Calculations on Y6PSe3S2 in C2/m with DFT-PBEsol yield an elastic Debye temperature of 353.3 K. Calculations on CdSiPAs in Cc with PET-OMat-S (machine-learned potential) yield a lowest optical phonon at the zone centre (negative if imaginary) of 56.76 cm⁻¹. With DFT-HSE06, we obtain for a neutral As vacancy (site 2 of 4) in Ga4AlAs4Sb in R3m (30-atom cell) a calculated gap between filled and empty levels of 0.000 eV. Calculations on Bi₄Ni₄Ti₃ in No. 121 with SevenNet-0+D3(BJ) (machine-learned potential) yield an elastic constant C44 of 22.54 GPa, a highest zone-centre vibration of the computed cell of 237.6 cm⁻¹, a Poisson's ratio (Hill average) of 0.387, a longitudinal speed of sound in a polycrystal of 4.154 km/s, a transverse speed of sound in a polycrystal of 1.783 km/s and an elastic Debye temperature of 223.5 K. With DFT-HSE06, we obtain for Sn₂Ta(0001) in No. 181 (9.8 Å thin film) a calculated band gap of 0.00 eV. With vdW-DF2, we obtain for CoFe₆Mn₂ in No. 148 a density of states within about 0.4 eV of the Fermi level of 1.014 states/eV per atom, a spin polarisation near the Fermi level of 32.41 % and a largest spin moment on one atom of 2.152 μB. Calculations on Lu₂Mg₃N₃O₃Sc in No. 12 with DFT-PBEsol (remark: doubtful) yield a mean electronic relative permittivity of 7.793 and a long-wavelength refractive index (mean over directions) of 2.792. With r2SCAN-L, we obtain for a neutral Mg vacancy (VMg) in CaGe₂MgRh₂ in No. 12 (24-atom simulation cell) a density of states within about 0.4 eV of the Fermi level of 0.475 states/eV per atom.